Calculated properties

Crystal & Case & Functional & Remark & Log10 of an upper bound on the rate constant in cm³ molecule⁻¹ s⁻¹ (100 °C, high-pressure limit) & Log10 of an upper bound on the rate constant in cm³ molecule⁻¹ s⁻¹ (200 °C, high-pressure limit) & Log10 of an upper bound on the rate constant in cm³ molecule⁻¹ s⁻¹ (300 °C, high-pressure limit) & Log10 of an upper bound on the rate constant in cm³ molecule⁻¹ s⁻¹ (400 °C, high-pressure limit) \\
\hline
ligand-exchange channel of the gas-phase RuCl2(CO)3 + SiH3N(CH3)2 reaction leading to Ru(N(CH3)2)Cl(CO)3 + SiH3Cl & - & collision-limit rate theory on PW6B95-D3(BJ)//ωB97X-D3(BJ) & not checked against measurements; no saddle was found, and the real rate may be far lower; the pair may be trapped as a complex & -10.6 & -10.6 & -10.6 & -10.6 \\
the gas-phase protolysis Ga(OH)F2 + H2O → Ga(OH)2F + HF & - & collision-limit rate theory on r²SCAN-D4//ωB97X-D3(BJ) & the same calculation in ωB97M-V missed its lab check on rates; no saddle was found, and the real rate may be far lower & -13.0 & -12.3 & -11.8 & -11.5 \\
the gas-phase protolysis Al(OH)Cl2 + H2O → Al(OH)2Cl + HCl & - & collision-limit rate theory on PBE0-D3(BJ)//ωB97X-D3(BJ) & the same calculation in ωB97M-V missed its lab check on rates; no saddle was found, and the real rate may be far lower & -12.8 & -12.1 & -11.6 & -11.2 \\
gas-phase protolysis Co(Me-amd)2 + HCl → Co(Me-amd)Cl + HMe-amd & HMe-amd: N,N'-dimethylacetamidine, Me-amd: N,N'-dimethylacetamidinate & collision theory for hard spheres 5 Å across & not checked against measurements; no saddle was found, and the real rate may be far lower & -9.4 & -9.4 & -9.3 & -9.3 \\
the gas-phase ligand exchange CuCl + Ga(CH3)3 → Cu(CH3) + Ga(CH3)2Cl & - & collision-limit rate theory on PW6B95-D3(BJ)//ωB97X-D3(BJ) & not checked against measurements; no saddle was found, and the real rate may be far lower; the pair may be trapped as a complex & -9.5 & -9.5 & -9.4 & -9.4 \\
protonolysis reaction CuCl(g) + CH$_{3}$CH$_{2}$OH(g) → Cu(CH$_{3}$CH$_{2}$O)(g) + HCl(g) & - & collision-limit rate theory on r²SCAN-D4//ωB97X-D3(BJ) & the same calculation in ωB97M-V missed its lab check on rates; no saddle was found, and the real rate may be far lower; the pair may be trapped as a complex & -24.6 & -21.4 & -19.3 & -17.8 \\
gas-phase formation of TiH$_{4}$ and AlH$_{2}$I from TiH$_{3}$I and AlH$_{3}$ via ligand exchange & - & collision-limit rate theory on r²SCAN-D4//ωB97X-D3(BJ) & not checked against measurements; no saddle was found, and the real rate may be far lower; the pair may be trapped as a complex & -17.0 & -15.4 & -14.3 & -13.6 \\